Computed values

LiLu2NbO6 [P21/c, monoclinic] was studied in HISS+SOC (remark: doubtful), where its direction-averaged hole mass mh (harmonic mean) equals 2.193 m0. Within DFT-r2SCAN, elpasolite Cs2NaYbCl6 (+2.4% (001) biaxial strain) (remark: doubtful) is found to have a direction-averaged hole mass mh (harmonic mean) of 1.880 m0.